| Crystal | Space group | System | Theory | Remark | Result |
|---|---|---|---|---|---|
| Zr2Au4ZnAl | P-3m1 | - | r2SCAN | - | energy of formation -0.56 eV/atom |
| InGa2Al3Sb6 | P3m1 | +2% biaxial strain in the (11-20) plane | HSE06 | - | calculated smallest direct gap 0.505 eV; energy relative to the unstrained cell 8.347 meV/atom; mean in-plane stress, positive in tension 2.169 GPa |
| WTaNb2C2 | P3m1 | - | PBEsol+DMFT | - | calculated band gap 0.00 eV |
| Mg3ZrTi2Pd6 | Immm | - | r2SCAN | - | volume 16.2 Å³/atom |
| InSbO4 (indium antimonate) | F-43m | - | HSE06 | - | energy of formation -1.16 eV/atom |
| SrPbS2O8 | P-3m1 | - | r2SCAN | - | energy of formation -1.94 eV/atom |
| ZrAuZn2 | Fm-3m | - | PBEsol | - | density of states within about 0.2 eV of the Fermi level 0.503 states/eV per atom; mean Fermi velocity 4.428 10⁵ m/s; shear modulus (Hill average) 41.94 GPa; Young's modulus (Hill average) 114.1 GPa; elastic constant C11 173.8 GPa; elastic constant C12 116.8 GPa |
| Mn2FeNi | Pmm2 | under 2 GPa pressure | AM05 | - | density of states within about 0.2 eV of the Fermi level 1.156 states/eV per atom; mean Fermi velocity 2.190 10⁵ m/s |
| Sn2Pt2S6TeSe | Cm | - | r²SCAN+D3(BJ) | - | energy of mixing from SnPtS3Se and SnPtS3Te in the P3m1 structure -1.031 meV/atom |
| Ta3AlC2 | P6_3/mmc | +1% uniaxial deformation along [1-100] | AM05 | - | density of states within about 0.4 eV of the Fermi level 0.202 states/eV per atom |
| RhAsSe | P213 | - | PBEsol | - | volume 17.3 Å³/atom |
| BeCd2HgSe4 | Pmm2 | - | HSE12s | - | calculated band gap 1.40 eV |
| TiBiS2 | P-6m2 | sheared by +5.4% between the [11-20] and [0001] axes | r2SCAN | without LO-TO splitting | top optical phonon 390 cm-1 |
| K2Ag2ThS4 | C2/m | +1.6% uniaxial strain along [100], other dimensions held | PBEsol | - | energy relative to the unstrained cell 1.609 meV/atom; uniaxial stress, positive in tension 1.314 GPa |
| Sc4SiO8 | C2/m | - | PBEsol | - | lowest optical phonon at the zone centre (negative if imaginary) -140.7 cm⁻¹; mean electronic relative permittivity 4.409; long-wavelength refractive index (mean over directions) 2.100 |
| Ni5Al3 | Cmmm | +2% biaxial strain in the (100) plane | optB88-vdW | without LO-TO splitting | top optical phonon 392 cm-1 |